Calculated properties

wurtzite beryllium monoxide (P6₃mc), gallium hopping between interstitial positions, path: the lowest for long-range travel within one plane, charge +1; r²SCAN (remark: not checked against measurements); migration barrier: 1.51 eV
the reaction CH2CN* → CHCN* + H* on Al/Cu-terminated η2-CuAl(001) (axes b < c < a); r²SCAN+rVV10//rev-vdW-DF2 (remark: not checked against measurements); reaction energy E_rxn, non-interacting separate adsorbates: 0.48 eV
homogeneous gas-phase protolytic reaction between Sn(CH₃)F₃ and HF producing SnF₄ and CH₄; ωB97M-V//ωB97X-D3(BJ); enthalpy of reaction at 298 K: -16.8 kJ mol⁻¹; ΔG of reaction at 100 °C and 1 bar: -9.2 kJ mol⁻¹; ΔG of reaction at 200 °C and 1 bar: -7.4 kJ mol⁻¹; ΔG of reaction at 300 °C and 1 bar: -5.4 kJ mol⁻¹; ΔG of reaction at 400 °C and 1 bar: -3.3 kJ mol⁻¹
tantalum monoarsenide (I4₁md), free-standing 0.59 nm thick (001) film, asymmetric slab of 4 atomic layers, ordered H adlayer (8.4 atoms/nm²) on the Ta-terminated top surface; PBEsol on rescaled r²SCAN geometries (remark: functionals differ widely on its moments); density of states at the Fermi energy per conductor atom: 0.881 states/(eV atom)
a-InZnO (In:Zn = 5:1), O atom (bonded to 3 In at 2.09 to 2.11 Å), melt-quench model no. 6, without defects; HSE06 on r²SCAN geometries (remark: such values missed their lab check; a learned potential made the glass); NQCC C_Q for ¹⁷O: 4.09 MHz
Cl/CoSi₂(110) (Co–Si-terminated surface), Cl coverage 1.2 atoms/nm², lowest-energy site; r²SCAN+rVV10 on rescaled rev-vdW-DF2 geometries (remark: the same calculation in rev-vdW-DF2 missed its lab check on pure metals); Cl adsorption energy relative to gas-phase HCl − ½ H₂, negative when exothermic: -1.16 eV
bare Ni(111), recoil ejection of Ni from the surface, kick along the outward normal to the Ni atom, which has 9 Ni-Ni bonds to the surface and is outermost, 0.62 nm² cell at 0 K, one trajectory after a recoil of 6.479 eV; r²SCAN molecular dynamics; F_restoring on Ni at t = 12.95 fs: 1.95 eV/Å; F_restoring on Ni at t = 23.6 fs: 1.75 eV/Å; F_restoring on Ni at t = 37.53 fs: 2.23 eV/Å; F_restoring on Ni at t = 50.78 fs: 2.21 eV/Å; F_restoring on Ni at t = 69.83 fs: 1.76 eV/Å; F_restoring on Ni at t = 93.97 fs: 1.15 eV/Å
P21/c monoclinic Hf₀.₅Zr₀.₅O₂ with cation-site Gd (12.5%) and anion-site F (6.25%), fully relaxed, single Hf₁₄Zr₁₄Gd₄O₆₀F₄ SQS; PBEsol (remark: not checked against measurements); ε∞ (mean): 4.89
Al self-interstitial migration along the CsCl-type RuAl Σ3[1-10](112) STGB; RPBE (remark: not checked against measurements; the defect's lowest form includes an antisite, and might come apart; a path might leave an antisite behind); migration barrier in the easiest direction minus the bulk's, plus the segregation energy: -0.98 eV
cubic scandium sesquioxide (Ia-3), nitrogen–zirconium defect pair (N_O–Zr_Sc), lowest-energy structure taken separately for each charge; DD-r²SCAN (remark: its two charges lie on unlike sites or axes; not checked against measurements); charge-state transition level (0/-2) referenced to the VBM: 6.12 eV; pressure coefficient of ε(0/-2) − EV: 19 meV/GPa; pressure coefficient of the (0/-2) transition level relative to the conduction band, as depth below the CBM: -11 meV/GPa
the intermediate in the aqueous oxidation of the Ge-Ge bond of GeH2(OH)-GeH3 (a cluster model of germanium) by ClO⁻, 3 further explicit waters, etchant at 1 mol/L, multistep oxidation; at this point: adduct; ωB97M-V/SMD//B3LYP-D4; Wiberg bond index of the Ge–Ge bond to the leaving group: 0.94; IAO partial charge of the central Ge: 0.68 e; IAO partial charge of the leaving germanium atom: 0.22 e
the first transition state in the aqueous oxidation of the Si-Si bond of SiF3-Si(OH)3 (a cluster model of silicon) by peracetic acid, 3 further explicit waters, etchant at 1 mol/L, multistep oxidation; at this point: Si-O forms and H transfer; B3LYP-D4/C-PCM; length of the Si–Si bond to the leaving group: 2.345 Å; absolute value of the imaginary frequency: 441 cm^-1; Si-O distance (forming bond): 2.264 Å; entering group–reaction centre–leaving group angle: 81 °
the reaction SiH3N(CH3)2* → N(CH3)2* + SiH3* on Si-terminated tetragonal WSi2(112) precovered with 6.4 Br per nm², 1.24 nm² cell; harmonic transition-state theory on optB88-vdW//rev-vdW-DF2 (remark: the same calculation in rev-vdW-DF2 missed its lab check on clean surfaces' barriers; the layer has a lower arrangement that the search missed; the surface itself rearranges; may be too fast, as any rise to the separated fragments isn't counted); decadic logarithm of the reactive sticking coefficient at 300 °C in the absence of blocking by the layer: -19.8
Al/Co-terminated CoAl(110) with one Al atom 4.1 Å below the surface replaced by Pd; RPBE on rescaled rev-vdW-DF2 geometries (remark: the same calculation in rev-vdW-DF2 missed its lab check on pure metals); formation energy of substitutional Pd on the Al site (referenced to the elemental solids): 2.03 eV
amorphous mixed oxide of indium, gallium and zinc in the atomic proportions 1:2:1, In atom (bonded to 5 O; to 6 O without the defect; 2.31 Å from the defect) at an O vacancy holding one H (charge +1; as H on metal; the missing O was bonded to 2 In and 1 Ga; nearest metals Ga at 1.9 Å, In at 2.3 Å, In at 2.3 Å, Zn at 3.0 Å and In at 3.7 Å); r²SCAN (remark: not checked against measurements; a learned potential made the glass; without the cell's charged background, about 0.2 eV higher per unit of positive charge; with the core hole its sign may differ); initial-state chemical shift of the In 1s binding energy from its mean in the defect-free film: 0.34 eV; defect-induced initial-state shift in the In 1s binding energy of the same atom: 0.47 eV
amorphous Ga-Zn oxide (Ga:Zn = 2:1), H atom (neighbours Ga at 1.56 Å (which has 3 O), Ga at 2.04 Å (4 O); nearest O at 2.35 and 2.44 Å) at interstitial H (charge -1; as H on metal; nearest metals Ga at 1.6 Å, Ga at 2.0 Å, Ga at 2.5 Å, Ga at 3.1 Å and Zn at 3.4 Å); r²SCAN (remark: such values missed their lab check, which had only other elements; a learned potential made the glass; usually not the lowest form at this charge); C_Q(²H): 0.088 MHz; quadrupole asymmetry parameter η: 0.09
reaction Ni(dmap)2* + H* → Ni(dmap)* + Hdmap* on Al-terminated NiAl(100), Hdmap: 1-dimethylamino-2-propanol, dmap: 1-dimethylamino-2-propoxide; r²SCAN+rVV10//rev-vdW-DF2 (remark: this method puts whole depositions too far uphill; a bond is so stretched that an adsorbate may be little more than its pieces); reaction energy E_rxn, non-interacting separate adsorbates: 0.91 eV
α-cristobalite SiO₂(101) surface with 4.9 single silanol groups per nm², band of the Si-O stretch of O bonded to Hf and Si (mixed with the antisymmetric Hf-O stretch of O bonded to Hf and Si; the lower in wavenumber of 2 such; one mode per cell) at the reacting site after the step Hf-O-H* + SiMe3(NMe2) → Hf-O-SiMe3* + HNMe2 (earlier: HfCl4 binds at O-H and loses Cl as HCl, then H2O replaces the grafted group's Cl with OH, releasing HCl (three times)), cell area 1.6 nm²; rev-vdW-DF2 (remark: another conformer than in r2SCAN+rVV10; the product may have lower forms); average length of the stretching bonds: 1.673 Å
a single Au adatom on monolayer WS2; transition-state theory on r²SCAN+rVV10 (remark: this method missed its lab check on barriers; the prefactor is assumed, and may be tenfold off); surface-diffusion hop rate per path, lowest-barrier direction, 25 °C: 1.2e+11 s⁻¹; surface-diffusion hop rate per path, lowest-barrier direction, 100 °C: 3.3e+11 s⁻¹
amorphous In-Ga-Zn oxide (In:Ga:Zn = 2:3:1), H atom (of a hydroxyl; nearest O at 0.972 and 2.17 Å; its O has Ga at 1.89 Å (which has 4 O), Ga at 1.92 Å (5 O)) at interstitial H (charge -1; as a hydroxyl; nearest metals Ga at 2.6 Å, Ga at 2.6 Å, Ga at 2.8 Å, Ga at 3.4 Å and Zn at 3.4 Å); r²SCAN (remark: such values missed their lab check, which had only other elements; a learned potential made the glass; it may ionize in a larger cell; metals trap two of the electrons, and in HSE06 such forms are almost never as stable as charge +1); C_Q(²H): 0.274 MHz; quadrupole asymmetry parameter η: 0.07
magnesium monoxide (Fm-3m), lithium–nitrogen defect pair (Li_Mg–N_O), charge +3, spin 1/2, about Cs symmetry, nucleus: Mg with 6 O at 2.03 to 2.38 Å, 3.3 Å from the atom with the most spin, mean of 2 alike; DD-PBE0 on HSE06 geometries; e²qQ/h for ²⁵Mg: 7.69 MHz; integrated spin magnetization in the atom's Voronoi volume: 0.003 electrons
interstitial oxygen near the interface between amorphous Al₂O₃ and the underlying amorphous SiO₂, 0.3 Å into the amorphous SiO2 from interface 2, bonded to 1 Al + 1 O + 1 Si at charge 0, bonded to 3 Al at charge -2; HSE06 (remark: one site in one model; a metastable level; its depth differs with its charge; this method missed its lab check; includes rebonding); vertical charge transition level above the VBM of amorphous Al₂O₃ (charge -1 → -2): 4.22 eV; E_relax after vertical transition (-1 → -2): 2.60 eV; offset ΔQ of the potential energy minima in the configuration coordinate diagram, -1/-2: 9.8 amu^½ Å
gaseous W(CO)4(NH3), name: amminetetracarbonyltungsten; G0W0@ωB97X-D3(BJ)//ωB97X-D3(BJ) (remark: not checked against measurements); binding energy of occupied level 13, counted from the highest, with levels of like energy grouped: 18.6 eV; binding energy of occupied level 14, counted from the highest, with levels of like energy grouped: 18.8 eV; binding energy of occupied level 15, counted from the highest, with levels of like energy grouped: 18.9 eV; binding energy of occupied level 16, counted from the highest, with levels of like energy grouped: 30.1 eV; binding energy of occupied level 17, counted from the highest, with levels of like energy grouped: 32.9 eV; binding energy of occupied level 18, counted from the highest, with levels of like energy grouped: 33.9 eV
silicon dangling bond with C_2O back-bonds near the interface of a SiO₂ layer on 3C-SiC(001), 0.8 Å into the 3C-SiC from interface 1; HSE06 (remark: one site in one model; one charge is only metastable; this method failed its lab check); transition level above valence band of 3C-SiC (0/-1): 2.67 eV; transition level below conduction band of 3C-SiC (0/-1): -0.45 eV; (0/-1) charge transition level above the a-SiO₂ VBM: 4.81 eV; trap depth below the conduction band of amorphous SiO₂, 0/-1 transition: 2.66 eV